amorphous SiO2 with 4.1×10¹⁴ OH/cm², bis(ethylcyclopentadienyl)ruthenium adsorbed on a full inhibitor layer of 1,3-diisopropylimidazol-2-ylidene (bound by IiPr + H* → C9H17N2*; 0.7 per nm²), A = 1.45 nm² per cell / transition-state theory on HSE06-D3(BJ)//r2SCAN+rVV10 (remark: not checked against measurements; one patch of a glass that a learned potential made; the slab has a lower form; with estimated vibrations) / Arrhenius activation energy for molecular desorption (250 °C) 0.84 eV / log10[k_des,mol (s⁻¹)] at 150 °C 8.2 / log10[k_des,mol (s⁻¹)] at 250 °C 10.1 / log10[k_des,mol (s⁻¹)] at 350 °C 11.4